Computed values

According to r²SCAN+rVV10, monoclinic InHf₂S₄ [No. 10] has an incompressibility of 39 GPa. At the r2SCAN meta-GGA level, tetragonal In₃Ti₈O₄Te₈ [No. 123] shows an incompressibility of 43 GPa. According to r²SCAN+D4, Li4Ge(C6H4O2N)(C6H4O3N)3·4H2O [P1] has an incompressibility of 20 GPa. According to DFT-LDA, BaAl2As2 [P21/c] has an incompressibility of 45 GPa. At the r2SCAN meta-GGA level, tetragonal ScPt₄Zn₃ [No. 123] shows an incompressibility of 184 GPa. At the r2SCAN meta-GGA level, hexagonal NbS [No. 187] shows an incompressibility of 189 GPa. At the DFT (PBEsol) level, trigonal Sc₂MgC [No. 156] shows an incompressibility of 63 GPa. At the r2SCAN meta-GGA level, Cr3SnC6SbTe2 [P3m1] shows an incompressibility of 51 GPa. At the r2SCAN meta-GGA level, monoclinic AuScW₂O₈ [No. 15] shows an incompressibility of 92 GPa. At the r2SCAN meta-GGA level, monoclinic Hf₂Ta₂N₅ [No. 12] shows an incompressibility of 266 GPa. At the r2SCAN meta-GGA level, triclinic Bi₂Ni₂Co₆Sn₁₁Te₁₁ [No. 2] shows an incompressibility of 76 GPa. According to DFT-LDA, YNi2 [P6/mmm] has an incompressibility of 125 GPa. According to r²SCAN+rVV10, monoclinic TlDyP₂Se₆ [No. 4] has an incompressibility of 30 GPa. According to r2SCAN meta-GGA, cubic MgPd₂Pb [No. 225] has an incompressibility of 102 GPa. At the r²SCAN+rVV10 level, orthorhombic YWB₄ [No. 55] shows an incompressibility of 232 GPa. At the r2SCAN meta-GGA level, tetragonal BaSrZr₂Nb₂Ge₂O₂ [No. 129] shows an incompressibility of 113 GPa. According to r²SCAN+rVV10, orthorhombic Ba₂BiInSeS₄ [No. 36] has an incompressibility of 45 GPa. According to r2SCAN meta-GGA, rhombohedral Sc₂N [No. 166] has an incompressibility of 106 GPa. According to r²SCAN+rVV10, trigonal KLiAgSbS₄ [No. 144] has an incompressibility of 33 GPa. At the r2SCAN meta-GGA level, orthorhombic BaCd₂O₃ [No. 71] shows an incompressibility of 103 GPa. At the r2SCAN meta-GGA level, CdGeN2 [Pna21] shows an incompressibility of 163 GPa. At the r2SCAN meta-GGA level, monoclinic TlTa₂S₄ [No. 11] shows an incompressibility of 47 GPa. According to r2SCAN meta-GGA, hexagonal AgF₃ [No. 178] has an incompressibility of 37 GPa. According to r²SCAN+U, triclinic Bi₄V₂W₂O₁₇ [No. 1] has an incompressibility of 33 GPa. At the r2SCAN meta-GGA level, trigonal LiPt₅Cu₃ [No. 162] shows an incompressibility of 201 GPa. According to r²SCAN+U+rVV10, rhombohedral SrNi₄O₈ [No. 166] has an incompressibility of 105 GPa. At the r2SCAN meta-GGA level, tetragonal LuHf₂Pt₃Sn₂Bi [No. 119] shows an incompressibility of 132 GPa. According to r²SCAN+rVV10, trigonal LaCu₂AlS₄ [No. 152] has an incompressibility of 82 GPa. According to r2SCAN meta-GGA, orthorhombic La₂RuCu₂ [No. 63] has an incompressibility of 74 GPa. According to r²SCAN+rVV10, orthorhombic Sc₂ZrTe₄ [No. 65] has an incompressibility of 55 GPa. At the DFT (PBEsol) level, tetragonal Al₄GeP₃ [No. 115] shows an incompressibility of 77 GPa. At the r²SCAN+rVV10 level, tetragonal K₂PbTi₂O₆ [No. 139] shows an incompressibility of 96 GPa.